First-principles data

compound; symmetry; method; result
cobalt indium antimonide (CoInSb); F-43m; r2SCAN; "interband ε2 (3 eV) 15; interband ε2 (5 eV) 9.6"
gallium(I) bromide; C2/m; r2SCAN+rVV10; "mean Bader basin volume (Ga) 21.6 Å³; mean Bader basin volume (Br) 39.4 Å³"
Pd7Pt intermetallic; Fm-3m; HSE06; calculated band gap 0.00 eV
Co2Pd9Pt; P4/mmm; r2SCAN; formation energy -0.01 eV per atom